DFT results

clean Ir(111), band of the antisymmetric C-H stretch of CH3 bonded to Ir (2 modes per cell) at the reacting site after the step GaMe3 → GaMe2* + Me*, 1.0 nm² supercell | r²SCAN+rVV10 (remark: such values missed their lab check in r2SCAN+rVV10; the product may have lower forms) | harmonic freq. (intensity-weighted avg.) 3091 1/cm | band position with Morse anharmonic correction 2958 1/cm | harmonic frequency ω of the deuterated analog (D for H) 2289 1/cm
α-cristobalite SiO2(101) surface with 4.9 single silanol groups per nm², band of the skeletal bend at Si bonded to four O (mixed with the Si-O stretch of O bonded to C and Si; torsion of OH bonded to Si; one mode per cell) at the reacting site after the step O-H* + Si(nPr)(OMe)3 → O-Si(OMe)3* + C3H8, 1.6 nm² supercell | r²SCAN+rVV10 (remark: such values missed their lab check in r2SCAN+rVV10; the product may have lower forms) | wave number (harmonic) 839 1/cm